Simulation summary

Calculations on indium(III) arsenide (space group F4̄3m) (under equibiaxial tensile strain in the (111) plane, relaxed along the normal) with PBEsol (remark: not checked against measurements) yield an ideal biaxial tensile strength σid (first peak in true stress) of 9.78 GPa and an engineering strain at the ideal biaxial strength of 20 %.
With HSE06 on r²SCAN geometries, we obtain for cadmium telluride (space group F4̄3m) (under equibiaxial tensile strain in the (100) plane, relaxed along the normal) (remark: not checked against measurements; a rough estimate, from a coarse k-mesh; in r2SCAN an instability sets in before the peak) a theoretical biaxial strength estimated at the peak-stress strain from r2SCAN of 9.25 GPa.